Crystal	Case	Method	Remark	ΔE_ads relative to the clean surface (positive = weaker adsorption) [eV]
NH₂ adsorbed on (0001)-oriented ruthenium after prior adsorption of 1.9 C₅H₅ groups per nm²	1.59 nm² cell	optB88-vdW//rev-vdW-DF2	the same calculation in rev-vdW-DF2 missed its lab check on clean surfaces; the clean surface's cell may differ in width	0.11